DFT results

CdHgSeTe (space group P3m1), neutral copper interstitial (Cu(i)), relative to the pure elements, supercell of 48 atoms | PET-OMat-S (machine-learned potential) | formation energy 0.78 eV
stannite copper cadmium germanium sulfide, silicon on the germanium site (Si(Ge)), substituted fraction x = 1/4 | LDA | computed largest gap near EF 0.675 eV | computed HOMO-LUMO energy gap ΔEHL 0.675 eV [experimental value: undoped Cu2CdGeS4 (orthorhombic, Pmn21): band gap = 2.05 eV]
RbScF2Cl2 (space group P4/mmm) | PBEsol | K0 45 GPa
Ga2Al2N3P (space group R3m), (11-20)-oriented surface, film thickness 6.5 Å | PBEsol | ionisation energy 5.01 eV
MnIn2SnO6 (space group R-3), neutral tin-on-indium antisite defect (Sn(In)), relative to the pure elements, supercell of 30 atoms | PBEsol (remark: not the ground state) | formation energy 0.84 eV
Ti2MoCo (space group P4/mmm) | LDA | computed bandgap 0.00 eV
dialuminum triselenide (space group Cm) | PBEsol (remark: doubtful: it relaxed to a cell whose proportions differ from the given one's by over 8%) | electron effective mass 0.35 m_e
CdO (space group Fm-3m), Er substituting for Cd, 1 in 16 | PBEsol | ΔE_sub -5.12 eV
YSc2InN (space group P2/m), tungsten on the scandium site (W(Sc)), substituted fraction x = 1/12 | r2SCAN+SOC (remark: doubtful: it includes the strain energy of another functional's geometry) | ΔE_sub 3.03 eV
Fr2BiF6 (space group P-3m1) | HSE06 | computed bandgap 0.00 eV
V7Ru (space group I4/mmm) | r2SCAN | computed bandgap 0.00 eV
Rh3Co13 (space group P-6m2) | PBEsol+DMFT | largest lasting magnetic moment of any d shell in the paramagnetic regime 0.799 μ_B | maximum instantaneous local moment of a d shell 1.649 μ_B
Au3Ag7 (space group C2/m), (1 0 0)-oriented surface, film thickness 14.4 Å | LDA | N(E) within ~0.2 eV of EF 0.302 states/eV per atom
CaFe2SiP, slab model of the (100) surface, approximately 8 Å thick, with Y on the outermost Ca sites | PBEsol+DMFT (remark: doubtful: the cells may differ in a second way, such as a distortion that only some of them made, so their differences needn't come from the stated change) | largest lasting magnetic moment of any d shell in the paramagnetic regime 0.910 μ_B | maximum instantaneous local moment of a d shell 1.856 μ_B | quasiparticle mass enhancement factor m*/mb 1.846
YInSe3 (space group R-3), neutral selenium vacancy (V(Se)), 30-atom supercell | r2SCAN+D3(BJ) | computed largest gap near EF 1.376 eV | computed HOMO-LUMO energy gap ΔEHL 1.376 eV
niobium(IV) selenide (space group P63/mmc), scandium on the niobium site (Sc(Nb)) (site 2 of 2), substituted fraction x = 1/12 | r2SCAN+D3(BJ) | ΔE_sub -0.81 eV